First-principles data

the study of a defect (r²SCAN+rVV10, against HSE06's band edges) run on Mg4TeSe3 [R-3m], H_i center finished: ΔH_f of the defect at E_F = E_VBM + E_g/2 in its most favorable growth limit = 1.92 eV